Task: estimate the r2SCAN+rVV10 result for In(101)/BP(111)B, fit 2.
Answer: shortest interatomic distance across the interface 2.63 Å

Q: What does r2SCAN+rVV10 give for InPS4(100)/SiC2N4(111)?
A: The shortest interatomic distance across the interface is 1.71 Å.

Task: estimate the r2SCAN+rVV10 result for Fe4N(110)/YAlO3(001).
Answer: shortest interatomic distance across the interface 1.89 Å and interfacial dipole energy -0.464 eV

Task: estimate the r2SCAN+rVV10 result for V3B4(001)/MgO(100).
Answer: shortest interatomic distance across the interface 2.09 Å and interfacial dipole energy 2.67 eV

Task: estimate the r2SCAN+rVV10 result for Fm-3m Al(111) on F-43m BeS(100), fit 2.
Answer: shortest interatomic distance across the interface 2.46 Å and interfacial dipole energy -0.425 eV

Q: What does r2SCAN+rVV10 give for P6422 TaSi2(10-10) on P42/mnm SnO2(100)?
A: The shortest interatomic distance across the interface is 1.67 Å and the interfacial dipole energy is -2.67 eV.

Task: estimate the r2SCAN+rVV10 result for Pd5B2(201)/ZnSnO3(11-20).
Answer: shortest interatomic distance across the interface 1.34 Å and interfacial dipole energy -0.882 eV

Q: What does r2SCAN+rVV10 give for MgCu2(100)/MgO(100)?
A: The shortest interatomic distance across the interface is 2.17 Å and the interfacial dipole energy is 1.95 eV.

Task: estimate the r2SCAN+rVV10 result for P63/mcm Zr5Ge3(10-10) on F-43m ZnSe(110).
Answer: shortest interatomic distance across the interface 2.64 Å and interfacial dipole energy -0.761 eV

Task: estimate the r2SCAN+rVV10 result for V2B3(010)/AlGaN2(010) [wurtzite (10-10)].
Answer: shortest interatomic distance across the interface 1.99 Å and interfacial dipole energy -0.470 eV

Task: estimate the r2SCAN+rVV10 result for Fd-3m YNi2(111) on Fm-3m LiCl(100), fit 2.
Answer: shortest interatomic distance across the interface 2.41 Å and interfacial dipole energy 0.144 eV

Q: What does r2SCAN+rVV10 give for RuO2(101)/ZnSb2O6(101), fit 2?
A: The shortest interatomic distance across the interface is 1.91 Å and the interfacial dipole energy is -0.886 eV.